HSE06 hybrid DFT run on K3CrH6 (Fm-3m), neutral K vacancy (6-fold site), cell size N_atoms = 40 finished: calculated energy separation between the highest filled and lowest empty states = 1.378 eV, net magnetic moment of the simulation cell (spin only) = 11 μB, max. atomic spin moment m_s = 2.362 μB
DFT-LDA run on Ti3MoAl2 (P-3m1) finished: electronic density of states near the Fermi level (within about 0.4 eV) = 0.597 states/eV per atom
DFT (PBEsol) run on YRhCd4 (F-43m) finished: ν_H = 0.291, aggregate compressional wave velocity V_P = 4.231 km s⁻¹, speed of sound (shear waves, polycrystal) = 2.297 km s⁻¹, Θ_D (elastic) = 282.2 K
rVV10 run on CoC4N2H8O4 (C2/m) finished: net magnetization = 0.16 Bohr magnetons per atom
r2SCAN meta-GGA run on ScHfCo2 (P4/mmm) finished: calculated band gap = 0.00 eV
vdW-DF3-opt1 run on V3PN (Cmcm) finished: electronic density of states near the Fermi level (within about 0.2 eV) = 0.741 states/eV per atom
r2SCAN meta-GGA run on Pt3In2 (P63/mmc), Lu substituting for In (site 1 of 3), 1 in 16 finished: substitution energy E_sub = -1.71 eV
r2SCAN meta-GGA run on Na2Li2CaBi2 (R-3m), (11-20)-oriented surface, 12.3-Å-thick slab finished: electron affinity (EA) = 2.93 eV
DFT (PBEsol) run on ScTiCo4Ga6 (Amm2) finished: volume = 13.9 A^3/atom
TASK run on wurtzite MgSe, Bi dopant on a Mg site, site fraction 1/24 finished: net magnetic moment of the simulation cell (spin only) = 0.981 μB, max. atomic spin moment m_s = 0.445 μB
DFT (PBEsol) run on Hg2Zn5Se2Te5 (P1), neutral Te-on-Se antisite defect (next to 4 Zn), 28-atom cell, chemical potentials of the pure elements finished: formation energy E_f = 0.41 eV
DFT (PBEsol) run on Ca2NH (Fd-3m), neutral H self-interstitial, 32-atom cell, chemical potentials of the pure elements finished: formation energy E_f = 0.73 eV
PET-OMat-S (machine-learned potential) run on Ag2In2STe2Se (C2) finished: B_0 = 39 GPa
HSE12 run on Rb3NaW2O8 (P-3m1), Cl substituting for O (2-fold site), 1 in 24 (remark: doubtful: differences from other cells or methods may come from unequal k-meshes, smearings or other settings) finished: max. atomic spin moment m_s = 0.294 μB
r2SCAN meta-GGA run on rhombohedral LaNiO3, Sr dopant on a La site, site fraction 1/8 finished: lattice parameter a = 5.443 Å, lattice parameter c = 13.08 Å, mean distance between the dopant and its 9 nearest neighbours = 2.675 Å, lattice volume change on a per-atom basis = -0.697 %
r2SCAN meta-GGA run on HfZr2Rh2NiAl3 (Cm) finished: electronic density of states near the Fermi level (within about 0.4 eV) = 0.518 states/eV per atom
DFT-LDA run on CoAuAgSn2 (P3m1), neutral Au vacancy, 30-atom cell, chemical potentials of the pure elements (remark: doubtful: it includes the strain energy of another functional's geometry) finished: formation energy E_f = 0.90 eV
r2SCAN meta-GGA run on CaGe2O5 (P-1), Cr substituting for Ca, 1 in 4 finished: net magnetic moment of the simulation cell (spin only) = 4 μB, max. atomic spin moment m_s = 3.310 μB
r2SCAN meta-GGA run on ordered Mg0.125Cd0.125Zn0.75Se (P-4m2), neutral Se vacancy (next to 1 Cd and 3 Zn), 32-atom cell, chemical potentials of the pure elements finished: formation energy E_f = 3.34 eV
DFT-LDA run on FeCoSi (Pnma), (010) surface, 3.7 Å film finished: calculated band gap = 0.00 eV
HSEsol run on SrZn2Sn2 (P21/m), (100) surface, 14.0 Å film finished: workfunction = 3.73 eV
DFT-LDA run on Co7Al11Ge (P-1), far pair (remark: doubtful: it includes the strain energy of another functional's geometry) finished: pair binding energy (negative = bound) = 0.031 eV
PET-OMat-S (machine-learned potential) run on ThTlTe2Br (P21/m) finished: B_0 = 15 GPa
r2SCAN meta-GGA run on Mg2CuNiGe2 (Ibam), (010) surface, 6.2 Å film finished: E_surf = 0.89 J/m^2
DFT-LDA run on Na3MoCl6 (P-31c), Nb dopant on a Mo site, site fraction 1/4 finished: net magnetic moment of the simulation cell (spin only) = 11 μB, max. atomic spin moment m_s = 2.497 μB
HSE06 hybrid DFT run on Ag7In3 (C2/m), (100)-oriented surface, 21.9-Å-thick slab finished: calculated band gap = 0.00 eV
SevenNet-l3i5 (machine-learned potential) run on ScSbO4 (P21/c) finished: isotropic shear modulus μ (Hill approximation) = 89.70 GPa, Hill Young's modulus E_H = 229.0 GPa, ν_H = 0.277, aggregate compressional wave velocity V_P = 7.456 km s⁻¹, speed of sound (shear waves, polycrystal) = 4.144 km s⁻¹, Θ_D (elastic) = 596.5 K
HSE06 hybrid DFT run on TiMnAl2 (P4/mmm), Cu dopant on a Mn site, site fraction 1/8 (remark: doubtful: the cells may be in different spin or electronic states, so their differences needn't come from the stated change) finished: substitution energy E_sub = -0.05 eV
DFT-LDA run on RhSeI (P21/m), nanosheet, thickness of 2 layers finished: electron affinity (EA) = 4.46 eV
DFT (PBEsol) run on ordered Cd0.25Hg0.75Te (I-42m) finished: calculated energy separation between the highest filled and lowest empty states = 0.000 eV
r2SCAN meta-GGA run on Mg3Zr2TaZn3Sn3 (P-1) finished: B_0 = 92 GPa
DFT (PBEsol) run on Y2IrPdC (P4/mmm), neutral Pd vacancy, 40-atom cell, chemical potentials of the pure elements finished: formation energy E_f = 1.48 eV